Compound & Symmetry & Case & Theory & Remark & Result \\
\hline
V$_{2}$AlC MAX phase & P6$_{3}$/mmc & after r2SCAN structural relaxation & PBEsol + Boltzmann transport with a constant mean free path & not checked against measurements & transverse orbital magnetoresistance Δρ/ρ (averaged over three axes, with field times mean free path at 100 T nm) 0.86 %; transverse orbital magnetoresistance Δρ/ρ (averaged over three axes, with field times mean free path at 1000 T nm) 26 %; longitudinal orbital magnetoresistance Δρ/ρ (averaged over three axes, with field times mean free path at 100 T nm) 0.46 %; longitudinal orbital magnetoresistance Δρ/ρ (averaged over three axes, with field times mean free path at 1000 T nm) 12 % \\
aqueous-phase reaction of HF with the cyclic silicon nitride cluster Si(OH)$_{2}$NH(SiH$_{2}$NH)$_{3}$ that breaks the Si–N bond of Si(OH)$_{2}$-NH & - & with 3 extra explicit water molecules and 1 M etchant, via an associative route & r²SCAN-D4/SMD//B3LYP-D4 & this method missed its lab check; the change with temperature is unreliable; ωB97M-V's Si-N barriers are far below those from measured etch rates & log10 of the Eyring rate per bond in s⁻¹ (80 °C, 1 mol/L of etchant) 5.2 \\
α-cristobalite SiO2(101) with 4.9 single silanols per nm² & - & N atom (in a molecule with no bond to the surface; bonded to H, N and C; donating an H bond to O) of intact adsorbed benzotriazole, coverage 0.61 per nm² & r²SCAN ΔSCF on r²SCAN+rVV10 geometries & not checked against measurements & core-level N 1s binding-energy shift (relative to N bonded to H, C and N in gaseous benzotriazole) -0.19 eV; initial-state part of the N 1s shift (relative to N bonded to H, C and N in gaseous benzotriazole) 0.58 eV; final-state (screening) part of the N 1s shift (relative to N bonded to H, C and N in gaseous benzotriazole) -0.77 eV \\
amorphous indium gallium zinc oxide with an atomic ratio of In:Ga:Zn = 5:1:6 & - & In atom (bonded to 6 O; 3.64 Å from the defect) at interstitial H (charge +1; as a hydroxyl; nearest metals Zn at 2.4 Å, Zn at 2.6 Å, In at 2.7 Å, In at 2.9 Å and Zn at 3.0 Å) & LAK on r²SCAN geometries & such values missed their lab check, which had only other elements; a learned potential made the glass & quadrupole coupling C_Q of ¹¹⁵In 130 MHz \\
gas-phase dissociation MoCpF → MoF + Cp & - & - & B2GP-PLYP-D3(BJ)//ωB97X-D3(BJ) & not checked against measurements & bond dissociation energy at 0 K 4.28 eV \\
CH$_{3}$CHNHCH$_{3}$(ads) → CH$_{3}$CNHCH$_{3}$(ads) + H(ads) on the Rh(111) surface & - & - & harmonic transition-state theory on RPBE//rev-vdW-DF2 & - & log10 of the forward rate constant in s⁻¹ (200 °C) 7.2; log10 of the forward rate constant in s⁻¹ (300 °C) 8.2; log10 of the forward rate constant in s⁻¹ (400 °C) 8.8; log10 of the backward rate constant in s⁻¹ (300 °C, per site at unit coverages) 6.8 \\
wurtzite AlN & P6$_{3}$mc & nitrogen-on-aluminum antisite defect, net charge +1, electron spin 1/2, roughly Cs local symmetry & hybrid DFT (HSE06) & - & net spin on all the Al atoms 0.10 electrons; net spin on all the N atoms 0.90 electrons \\
gaseous Sb(OH)⁻ & - & doublet, anion of: hydroxoantimony & ωB97X-D3(BJ) & - & Sb-O distance 2.056 Å \\